{"compound": "CrB-type SrGe", "method": "r2SCAN with spin–orbit coupling", "remark": "The undoped crystal's own electrons and holes change the coefficient by 10 μV/K or more up to 10²¹ per cm³ at 300 K, up to 10²¹ at 600 K and up to 10²¹ at 900 K, and the second set's often at heavier doping and lower temperature too. Those values, of which some even have their sign reversed, hang on the overlap, and on giving electrons and holes the same relaxation time. r2SCAN can close a real gap", "undoped electrical conductivity over relaxation time at 300 K [×10¹⁸ per Ω m s]": 140, "undoped electrical conductivity over relaxation time at 600 K [×10¹⁸ per Ω m s]": 140, "undoped electrical conductivity over relaxation time at 900 K [×10¹⁸ per Ω m s]": 140}
{"compound": "BaBi2O5", "space_group": "Cmcm", "method": "HSE06 with spin–orbit coupling", "σcc/τ at zero doping and T = 300 K [×10¹⁸ per Ω m s]": 9.8, "σcc/τ at zero doping and T = 600 K [×10¹⁸ per Ω m s]": 21, "σcc/τ at zero doping and T = 900 K [×10¹⁸ per Ω m s]": 33}
{"compound": "MgSb4Se7", "space_group": "C2/m", "method": "HSE06 with spin–orbit coupling", "undoped electrical conductivity over relaxation time at 300 K [×10¹⁸ per Ω m s]": 1.2e-05, "undoped electrical conductivity over relaxation time at 600 K [×10¹⁸ per Ω m s]": 0.014, "undoped electrical conductivity over relaxation time at 900 K [×10¹⁸ per Ω m s]": 0.19}
{"compound": "AgCdGaTe3", "space_group": "Cm", "method": "r2SCAN with spin–orbit coupling", "remark": "The undoped crystal's own electrons and holes change the coefficient by 10 μV/K or more up to 10¹⁹ per cm³ at 600 K and up to 10¹⁹ at 900 K, and the second set's often at heavier doping and lower temperature too. Those values, of which some even have their sign reversed, hang on the gap, and on giving electrons and holes the same relaxation time. r2SCAN usually makes a gap too narrow. HSE06 gives these bands a gap of 0.61 eV", "undoped electrical conductivity over relaxation time at 300 K [×10¹⁸ per Ω m s]": 0.010, "undoped electrical conductivity over relaxation time at 600 K [×10¹⁸ per Ω m s]": 0.27, "undoped electrical conductivity over relaxation time at 900 K [×10¹⁸ per Ω m s]": 1.0}